When GaI [Cmcm] is calculated with HSE06+D3, the net spin moment is 0.0 Bohr magnetons per atom.